Calculated properties

Q: What does HISS+SOC give for the (010) surface of BaAuSbSe3 in P21/m (8.1 Å film) (remark: doubtful: this k-mesh is coarse for a metal)?
A: The IP is 5.55 eV.

Q: What does BEEF-vdW give for vanadium incorporated on the Ti sublattice in Ba2ZrTiO6 in Fm-3m, #225 (1/4 substitution)?
A: The total spin magnetic moment of the cell is 0.998 μB and the largest atomic spin magnetic moment is 0.905 μB.

Q: What does MACE-MPA-0 (machine-learned potential) give for SrCaY4O8 in F-43m, #216?
A: The arithmetic mean of the Voigt and Reuss shear moduli is 42.86 GPa, the E_VRH is 113.5 GPa, the highest Γ-point phonon frequency of the simulation cell is 524.3 1/cm, the enthalpy of mixing ΔH_mix from the Fd-3m end members SrY2O4 and CaY2O4 is -2.936 meV atom⁻¹, the Poisson's ratio (Hill) is 0.324 and the speed of sound (longitudinal, polycrystalline) is 6.158 km s⁻¹.

Task: estimate the MACE-MPA-0 (machine-learned potential) result for Ru5Rh in C2/m, #12.
Answer: volume 13.9 Å³ per atom